## gas-phase formation of SH⁻ from Sc(SH)⁻ by loss of atomic Sc
ωB97M-V//ωB97X-D3(BJ) results
remark: not checked against measurements
0 K dissociation energy: 1.95 eV

## the gas-phase dissociation C2HF⁻ → C2H + F⁻, parent molecule: fluoroacetylene
ωB97M-V//ωB97X-D3(BJ) results
remark: not checked against measurements; the ion is at best metastable
0 K dissociation energy: 2.14 eV

## anion dissociation (RuOF⁻ → RuF⁻ + O, gas phase)
ωB97M-V//ωB97X-D3(BJ) results
remark: not checked against measurements; a ground state's spin is unsure
0 K dissociation energy: 5.71 eV

## breakup of the free Zn(GeH₃)Cl⁻ ion into separated ZnCl and GeH₃⁻ fragments
ωB97M-V//ωB97X-D3(BJ) results
remark: not checked against measurements
0 K dissociation energy: 2.02 eV

## gas-phase dissociation GaMe2(OMe)⁺ → GaMe2⁺ + OCH3
ωB97M-V//ωB97X-D3(BJ) results
remark: not checked against measurements
0 K dissociation energy: 1.10 eV

## the gas-phase dissociation Rh(O)H2⁺ (rearranged) → Rh(O)H⁺ + H
ωB97M-V//ωB97X-D3(BJ) results
remark: not checked against measurements
0 K dissociation energy: 3.05 eV

## anion dissociation (RuOBr⁻ → RuO⁻ + Br, gas phase)
ωB97M-V//ωB97X-D3(BJ) results
remark: not checked against measurements
0 K dissociation energy: 4.31 eV

## gas-phase dissociation HNO3⁻ (much stretched) → NO2 + OH⁻, parent molecule: nitric acid
ωB97M-V//ωB97X-D3(BJ) results
remark: not checked against measurements
0 K dissociation energy: 1.19 eV

## gas-phase dissociation GaH3(PMe3)⁺ (in loosely held pieces) → GaH2(PMe3)⁺ + H
ωB97M-V//ωB97X-D3(BJ) results
remark: not checked against measurements
0 K dissociation energy: 1.12 eV

## gas-phase fragmentation of the HfCl₂Br⁻ anion to Br⁻ and neutral HfCl₂
ωB97M-V//ωB97X-D3(BJ) results
remark: not checked against measurements
0 K dissociation energy: 2.40 eV

## gas-phase dissociation CH2=NH⁺ → HCNH⁺ + H, parent molecule: methanimine
ωB97M-V//ωB97X-D3(BJ) results
remark: not checked against measurements
0 K dissociation energy: 1.27 eV

## anion dissociation (C₃F₃⁻ → CFCCF⁻ + F, gas phase), parent molecule: trifluoropropargyl radical
ωB97M-V//ωB97X-D3(BJ) results
remark: not checked against measurements
0 K dissociation energy: 5.15 eV